GaN, manganese dopant on a gallium site, energetically preferred configuration in each charge state by HSE (remark: not checked against measurements) -> lowest eigenvalue of the elastic dipole tensor in charge state 0 (positive for lattice expansion) -2.1 eV, middle principal value of the elastic dipole tensor P_ij at q = 0 (positive = expands the crystal) 3.3 eV, largest principal value of the elastic dipole tensor in charge state 0 (positive for lattice expansion) 4.1 eV